adsorbate-free Cu(111), surface Cu atom (bonded to 9 Cu, and to N of the adsorbate; 0.2 Å above the adsorbate-free surface's top heavy atom) beside intact adsorbed HNMe2, surface coverage 1.14 nm⁻² by PBEsol ΔSCF on r2SCAN+rVV10 geometries (remark: its lab check passed, but had no case like this) => core-level Cu 2p3/2 binding energy (from the Fermi level, calibrated to one measured line) 932.49 eV, core-level Cu 2p3/2 binding-energy shift (relative to the substrate's own line) -0.32 eV